Simulation summary

Q: What does transition-state theory on r2SCAN+rVV10 give for the reaction O-H* + HfCl4 → O-HfCl3* + HCl at a full inhibitor layer of (dimethylamino)trimethylsilane (bound by SiMe3(NMe2) + H* → SiC3H9* + C2H7N; 2.8 per nm²), less one molecule per cell, on Cu2O(100) with a bridging OH density of 5.6 nm⁻², as a model of the native oxide on Cu (1.43 nm² cell, gas at 10 Pa) (remark: not checked against measurements; with estimated vibrations)?
A: The Arrhenius activation energy of the reaction from the adsorbed state at 250 °C is 0.93 eV, the log10 of the pre-exponential factor for the reaction from the adsorbed state in s⁻¹ at 250 °C is 13.1, the log10 of the rate constant from the adsorbed state in s⁻¹ at 250 °C is 4.1, the common logarithm of the rate coefficient for the reverse process (per second) at 250 °C is 11.4 and the lg of the reactive collision probability at the surface at 250 °C is 0.0.

Task: estimate the r2SCAN ΔSCF on HSE06 geometries result for an Al atom (bonded to 5 O at 1.77 to 1.96 Å; 5.3 Å into the amorphous Al2O3 from the interface) in a stack of Al2O3 on In3GaZn2O8 (both amorphous) (remark: atoms' shifts narrowly missed their lab check; one small model of the interface; the frozen core made Al's shifts 12% off in test molecules).
Answer: EB − ⟨EB⟩ for Al 2p (average taken inside the amorphous Al2O3) -0.33 eV

Q: What does LC-ωPBE-D3(BJ)/SMD//B3LYP-D4 give for the aqueous cleavage of the Si-O bond of Si(OH)2F-OSi(OH)3 (a cluster model of SiO2) by NH3 (3 further explicit waters, etchant at 1 mol/L, an alternative to the lowest path found, associative path) (remark: this method missed its lab check)?
A: The Gibbs free energy barrier at 25 °C (largest rise from the reactants or any preceding minimum) is 103.4 kJ mol⁻¹.

Task: estimate the DFT (r2SCAN) result for an O atom (bonded to 3 Ga; 2.84 Å from the defect) at interstitial H (charge +1; as a hydroxyl; nearest metals Ga at 2.4 Å, Ga at 2.5 Å, Ga at 2.6 Å, Ga at 2.6 Å and In at 2.7 Å) in amorphous InGaZnO_x (In/Ga/Zn molar ratio 1/4/1) (remark: not checked against measurements; a learned potential made the glass; without the cell's charged background, about 0.2 eV higher per unit of positive charge; with the core hole its sign may differ).
Answer: initial-state O 1s core-level binding energy shift relative to the O average in the defect-free film 0.32 eV and defect-induced initial-state shift in the O 1s binding energy of the same atom 0.10 eV

Q: What does DFT (r2SCAN) give for Cl at the coincidence interface of Rh(111) with bcc Ta(110) (one solute atom per 0.75 nm², matched at 6:5 surface cells, rotated by 19.5°, Ta strained by -0.4% and -2.4%) (remark: not checked against measurements; an idealized interface, with no sites tried inside the Ta; the host has moments that may be an artifact; the conductor would break within itself first)?
A: The E_seg^FS, solute from a bulk substitutional site in Rh to the Rh fracture surface (negative = binding) is -4.97 eV.

Task: estimate the harmonic transition-state theory on rev-vdW-DF2 result for SiI2OC(CH3)(CHC(CH3)(O))* → acac* + SiI2* on the Si-terminated (011) surface of MnP-type RhSi (b < a < c) (acac: acetylacetonate) (remark: this method missed its lab check on barriers).
Answer: log10(k1/s⁻¹), forward step, T = 200 °C 0.6, log10(k1/s⁻¹), forward step, T = 300 °C 3.0, log10(k1/s⁻¹), forward step, T = 400 °C 4.7 and log10 of the reverse rate constant in s⁻¹ at 300 °C, per site at unit coverages 6.8

Q: What does r2SCAN+rVV10//rev-vdW-DF2 give for an adlayer of PF3 on Si-terminated tetragonal MoSi2(112) (1.24 nm² cell) (remark: not checked against measurements)?
A: The average adsorption energy per adsorbate at a coverage of 0.8 nm⁻² (negative if bound) is -0.60 eV, the average adsorption energy per adsorbate at a coverage of 1.6 nm⁻² (negative if bound) is -0.60 eV, the average adsorption energy per adsorbate at a coverage of 2.4 nm⁻² (negative if bound) is -0.57 eV, the average adsorption energy per adsorbate at a coverage of 3.2 nm⁻² (negative if bound) is -0.58 eV and the average adsorption energy per adsorbate at a coverage of 4.0 nm⁻² (negative if bound) is -0.60 eV.

Q: What does PBEsol ΔSCF on r2SCAN+rVV10 geometries give for an F atom (in F5Mo; bonded to Mo, and to W of the surface; one of 4 alike) of the adsorbed product of the step MoF6 → MoF5* + F* on bare W(110) slab (coverage 0.88 per nm²) (remark: its lab check passed, but had no case like this; the product may have lower forms)?
A: The F 1s core-level binding energy (CLBE, Fermi-level reference, aligned to one measured peak) is 684.24 eV.

Q: What does PBEsol on HSE06 geometries give for the Si vacancy paired with F incorporated on the C sublattice in 4H-SiC (4H polytype, charge +2, spin 3/2, on the hexagonal site of Si and the quasi-cubic site of C, about Cs symmetry, nucleus: Si with 4 C at 1.85 to 1.90 Å, 1.85 Å from the atom with the most spin, mean of 2 alike, the higher in isotropic coupling's size of 2 such) (remark: a state with opposed spins is lower; not HSE06's ground state)?
A: The net spin within the atom's Voronoi cell is 0.015 electrons.

Task: estimate the LAK + defect scattering theory result for F in an interstitial position in vanadium silicide VSi2 (space group P6222) (remark: not checked against measurements; only the initial slope, as a whole at.% may add far less).
Answer: isotropic average of the dilute-limit defect resistivity per at.% 51.7 μΩ cm per at.%

Q: What does harmonic transition-state theory on r2SCAN+rVV10//rev-vdW-DF2 give for CCHC(CC)CHCHCC* → CCHCCHCHCC* + C2* on Ru(0001) (remark: the same calculation in rev-vdW-DF2 missed its lab check on barriers)?
A: The log10(k1/s⁻¹), forward step, T = 200 °C is -1.4, the log10(k1/s⁻¹), forward step, T = 300 °C is 1.2, the log10(k1/s⁻¹), forward step, T = 400 °C is 3.0 and the log10 of the reverse rate constant in s⁻¹ at 300 °C, per site at unit coverages is 0.9.

Task: estimate the harmonic transition-state theory on rev-vdW-DF2 result for the surface reaction Al(C2H5)3* + RuCl4* ⟶ Al(C2H5)3Cl* + RuCl3* on the Al-terminated RuAl(100) slab (remark: this method missed its lab check on barriers; a pose with a barely broken bond is lower; a bond is so stretched that an adsorbate may be little more than its pieces; close to its periodic image, so may depend on the cell's size; only an estimate, as no saddle converged).
Answer: log10 of the reverse rate constant in s⁻¹ at 300 °C, per site at unit coverages 8.2

Q: What does CCSD(T)//PBE0-D3(BJ) give for the gas-phase reaction Sb(OSiMe3)3 → Sb(OSiMe3)2 + OSiMe3 (remark: not checked against measurements)?
A: The DH_298 (bond dissociation enthalpy) is 409.7 kJ mol⁻¹.

Task: estimate the PBEsol on HSE06 geometries result for the O vacancy paired with C incorporated on the O sublattice in β-Ga2O3 (charge +1, spin 1/2, on the O site with 3 Ga at a mean 1.91 Å and the O site with 4 Ga at a mean 2.01 Å, about Cs symmetry, nucleus: O with 4 Ga at 1.87 to 2.18 Å, 2.83 Å from the atom with the most spin, mean of 2 alike) (remark: this charge is never the stable one; the sign means little, as η is near 1).
Answer: ¹⁷O NQCC 2.89 MHz

Task: estimate the DFT (r2SCAN) result for V_O + S near the interface of a-Al2O3 on a-InGaZnO4 (0.6 Å into the amorphous Al2O3 from interface 1) (remark: one site in one model; a metastable level in HSE06; the passivant doesn't stay bonded at the defect; includes a wider rearrangement of the stack; its depth differs with its charge; the same calculation in HSE06 missed its lab check).
Answer: Fermi level above the amorphous InGaZnO4 VBM at which charge states +4 and +3 have equal formation energy 1.49 eV

Q: What does DFT (r2SCAN) give for an O atom (neighbours Ga at 1.87 Å (which has 4 O), Zn at 2.02 Å (3 O), In at 2.06 Å (4 O); 2.64 Å from the defect) at an O vacancy holding one H (charge +1; as H on metal; the missing O was bonded to 2 Ga and 1 Zn; nearest metals Ga at 1.7 Å, Zn at 1.8 Å, Ga at 2.8 Å, Zn at 3.4 Å and Ga at 3.7 Å) in low-density amorphous InGaZnO4 (5.24 g/cm³) (remark: such values missed their lab check; a learned potential made the glass; the structure isn't a minimum in HSE06; includes a lasting rearrangement of the glass)?
A: The NQCC C_Q for ¹⁷O is 6.66 MHz and the EFG asymmetry parameter η is 0.40.

Q: What does RPBE + harmonic transition-state theory on rescaled rev-vdW-DF2 geometries and vibrations give for diffusion of H toward the bulk at the Al/Ir-terminated IrAl(110) surface (2.0 H atoms/nm², from its most stable site up to 2.15 Å deep to that 2.15 to 4.3 Å deep, no tunneling) (remark: not checked against measurements)?
A: The log₁₀(k/s⁻¹) at 200 °C is 4.8, the log₁₀(k/s⁻¹) at 300 °C is 6.3 and the log₁₀(k/s⁻¹) at 400 °C is 7.3.

Task: estimate the HSE06 ΔSCF on r2SCAN+rVV10 geometries result for a surface N atom (bonded to H and Ga, and to Si of the adsorbate; accepting an H bond from N, donating an H bond to N; 0.1 Å above the adsorbate-free surface's top heavy atom) beside the adsorbed product of the step N-H* + SiMe3(NMe2) → N-SiMe3* + HNMe2 on (10-10) surface of GaN with one NH2 group bound to each outermost gallium atom and one hydrogen atom to each outermost nitrogen atom (coverage 1.01 per nm²) (remark: its lab check passed, but had no case like this; the product may have lower forms).
Answer: N 1s core-electron binding energy (CEBE) from the adsorbate-free substrate's vacuum level on a scale anchored to one measured line 401.36 eV and N 1s binding energy shift relative to the substrate peak 0.18 eV

Q: What does PBEsol (partly with r2SCAN force constants) + T-matrix and Boltzmann transport give for As incorporated on the O sublattice in wurtzite ZnO (space group P63mc) (neutral, 1 unpaired electron, 1e20 defects/cm³) (remark: the same calculation in r2SCAN missed its lab check; leaves out scattering by the defect's spin or reorientation; sensitive to a small gap between the defect's levels)?
A: The average phonon-defect relaxation rate 1/τ at 1.5 THz, force-constant change only is 41 ns⁻¹, the average phonon-defect relaxation rate 1/τ at 2 THz, force-constant change only is 160 ns⁻¹, the average phonon-defect relaxation rate 1/τ at 3 THz, force-constant change only is 68 ns⁻¹ and the average phonon-defect relaxation rate 1/τ at 4 THz, force-constant change only is 61 ns⁻¹.

Task: estimate the HSE06 on r2SCAN geometries result for an O atom (bonded to 1 In and 2 Ga; 2.69 Å from the defect) at an O vacancy (charge 0; the missing O was bonded to 2 In and 1 Ga; nearest metals In at 1.7 Å, In at 1.8 Å, Ga at 2.4 Å, In at 3.0 Å and Ga at 3.4 Å) in amorphous InGaZnO_x (In/Ga/Zn molar ratio 3/2/1) (remark: such values missed their lab check; a learned potential made the glass).
Answer: NQCC C_Q for ¹⁷O 5.51 MHz

Q: What does r2SCAN+rVV10 give for one Fe atom on free-standing monolayer 1T-HfS2 with one S vacancy in the upper face (at the transition state for passing through) (remark: the spin state depends on the k-mesh)?
A: The Hirshfeld spin moment of Fe is 2.46 Bohr magnetons and the net spin moment is 4 Bohr magnetons.

Task: estimate the hybrid DFT (HSE06) result for O in an interstitial position paired with Al incorporated on the Si sublattice in β-Si3N4 (in its lowest form at each charge) (remark: the supercell may bias an open shell's anisotropy; not checked against measurements).
Answer: strain derivative of the defect formation energy, dE_f/dε, for biaxial tension in the (001) plane, q = +1, EF at the VBM -232 meV/%, strain derivative of the defect formation energy for uniaxial stress along [100] (tensile strain positive), charge state +1, EF at the VBM, minimum over defect orientations -69 meV/% and max ∂E_form/∂ε for [100] uniaxial stress, tension positive, maximum taken over orientations, charge state q = +1, εF = VBM -66 meV/%

Task: estimate the DFT-PBEsol result for Ti randomly substituted for Al in TiAl intermetallic (space group P4/mmm) (11.8 per 100 lattice sites, or 24% of the Al sites).
Answer: N(EF) 1.0 states/(eV atom)

Q: What does transition-state theory on HSE06-D3(BJ)//r2SCAN+rVV10 give for bis(ethylcyclopentadienyl)ruthenium adsorbed on a full inhibitor layer of acetic acid (bound by AcOH + OH* → C2H3O2* + H2O; 4.5 per nm²) on hydroxylated m-ZrO2(-111), bridging OH coverage 4.5 nm⁻² (1.33 nm² cell, gas at 10 Pa) (remark: not checked against measurements; with estimated vibrations)?
A: The log₁₀ of the equilibrium fractional surface coverage of the undissociated molecule at 250 °C, reactions excluded is -5.3.

Q: What does PBE0-D3(BJ)//ωB97X-D3(BJ) give for the gas-phase dissociative ionization e⁻ + ZrCl3(OEt) → ZrCl2(OEt)⁺ + Cl + 2 e⁻ (remark: not checked against measurements)?
A: The reaction threshold energy from thermochemistry at 0 K is 11.99 eV.

Task: estimate the transition-state theory on rev-vdW-DF2//r2SCAN+rVV10 result for the reaction [C5H9O2]* + Ru(tmm)(CO)3 → [C5H9O2]Ru(tmm)(CO)2* + CO (Ru(tmm)(CO)3 = tricarbonyl(trimethylenemethane)ruthenium) at a full inhibitor layer of pivalic acid (bound by tBuCOOH → C5H9O2* + ½ H2; 3.9 per nm²), less one molecule per cell, on bare TiN(100) (1.78 nm² cell, gas at 10 Pa) (remark: not checked against measurements; from a constrained structure, not a true saddle; the final products' energy is unknown; with estimated vibrations).
Answer: log10 of the net rate per site in s⁻¹ at 150 °C, ignoring competing reactions -69.0, log10 of the net rate per site in s⁻¹ at 250 °C, ignoring competing reactions -56.3 and log10 of the net rate per site in s⁻¹ at 350 °C, ignoring competing reactions -47.6

Q: What does r2SCAN-D4/SMD//B3LYP-D4 give for the splitting of the Ge-Ge bond by aqueous F⁻ in the Ge(GeH3)2F-GeH3 cluster representing germanium (3 further explicit waters, etchant at 1 mol/L, associative path) (remark: this method missed its lab check; ωB97M-V's barriers for Ge and SiGe are far above those from measured etch rates)?
A: The Gibbs free energy barrier at 25 °C (largest rise from the reactants or any preceding minimum) is 119.2 kJ mol⁻¹ and the log10(k_Eyring/s⁻¹) per bond at 25 °C with 1 mol/L etchant is -8.1.

Q: What does ωB97X-D3(BJ) give for the product complex of the gas-phase abstraction TiCpCl3 + SiH3 → TiCpCl2 + SiH3Cl (doublet)?
A: The S − S(separated reactants) at 298 K and 1 bar is -150.4 J/(mol K), the Hirshfeld partial charge summed over the first reactant's atoms is -0.18 e and the fragment spin population of reactant 1 is 0.99.

Q: What does B2GP-PLYP-D3(BJ)//ωB97X-D3(BJ) give for the gas-phase dissociative electron attachment e⁻ + Ru(Me-amd)(CO)2 → Ru(CO)2 + Me-amd⁻ (Me-amd: N,N'-dimethylacetamidinato) (remark: not checked against measurements)?
A: The reaction threshold energy from thermochemistry at 0 K is 2.25 eV.

Q: What does PBEsol ΔSCF on r2SCAN+rVV10 geometries give for an N atom (bonded to 2 C and Ta; one of 2 alike) of intact adsorbed Ta(NMe2)5 on bare Rh(111) slab (coverage 1.01 per nm²) (remark: not checked against measurements; at best metastable, as a reacted form is lower; the hole is probably overscreened in this small cell; a charge-transfer final state, so the main line may lie higher)?
A: The core-level N 1s binding-energy shift (relative to N bonded to 2 C and Ta in gaseous Ta(NMe2)5, 1.44, 1.45 and 2.03 Å from its heavy neighbours, after adding the adsorbate-free surface's work function) is 0.38 eV.

Task: estimate the ωB97M-V without VV10//ωB97X-D3(BJ) result for gaseous InCl2(OCH2CF3) (name: dichloro(2,2,2-trifluoroethoxo)indium).
Answer: total dipole moment 1.76 D

Q: What does transition-state theory on HSE06-D3(BJ)//r2SCAN+rVV10 give for butylphosphonic acid adsorbed on amorphous SiO2 with 4.1 OH per nm² (1.45 nm² cell) (remark: not checked against measurements; one patch of a glass that a learned potential made; the slab has a lower form)?
A: The Arrhenius activation energy of molecular desorption at 250 °C is 1.62 eV, the decadic logarithm of the molecular desorption rate constant in s⁻¹ at 150 °C is 1.3, the decadic logarithm of the molecular desorption rate constant in s⁻¹ at 250 °C is 5.0, the decadic logarithm of the molecular desorption rate constant in s⁻¹ at 350 °C is 7.5 and the decadic logarithm of the molecular desorption rate constant in s⁻¹ at 450 °C is 9.3.